DFT results

compound; case; method; remark; result
3C-gallium phosphide; Si–Si complex (Si_Ga–Si_Ga), charge 0, atom: P with 2 Si at 2.25 to 2.28 Å and 2 Ga at 2.39 Å, 2.3 Å from the defect; PBEsol ΔSCF on r²SCAN geometries; "such values missed their lab check, which had only other elements; one k-point can split like atoms by about 0.3 eV"; E_B(P 2p) − E_B(P 2p, perfect crystal) 0.26 eV
α-gallium nitride; P–vacancy complex (P_N–Va_Ga), charge -3, atom: P with 3 Ga at 2.23 to 2.24 Å, part of the defect; PBEsol ΔSCF on r²SCAN geometries; such values missed their lab check, which had only other elements; ΔE_B(P 2p) relative to P_Ga (q = +2) -7.30 eV
zinc-blende indium phosphide; Se replacing P (Se_P), charge +1, atom: P with 4 In at 2.53 to 2.57 Å, 4.2 Å from the defect; r²SCAN ΔSCF; "such values missed their lab check, which had only other elements; one k-point can split like atoms by about 0.3 eV"; "E_B(P 2p) − E_B(P 2p, perfect crystal) 0.28 eV; initial-state contribution to the P 2p core-level shift relative to the perfect crystal 0.29 eV; final-state contribution to the P 2p core-level shift relative to the perfect crystal -0.01 eV"